{"formula": "Ir4GeSi3", "sg": "Pm", "xc": "PBE", "formation energy [eV/atom]": -0.57}
{"formula": "W2SSe3", "case": "isolated sheet, +3% in-plane uniaxial strain perpendicular to the shortest lattice vector, other dimensions fixed", "xc": "PET-OMat-S (machine-learned potential)", "energy relative to the unstrained cell [meV/atom]": 9.759, "uniaxial stress, positive in tension [N/m]": 3.265}